{"compound": "β-silicon carbide", "system": "B_Si-B_C associate, 3C polytype, charge +1, spin 1/2, about Cs symmetry, nucleus: Si with 3 C at 1.85 to 1.88 Å and 1 B at 1.99 Å, 1.99 Å from the atom with the most spin, mean of 2 alike", "method": "HSE", "remark": "probably depends on the cell's size; the isotropic part lacks core polarization", "²⁹Si Fermi contact term [MHz]": 11.1, "²⁹Si dipolar hyperfine coupling T (A∥ = a_iso + 2T) [MHz]": -12.8}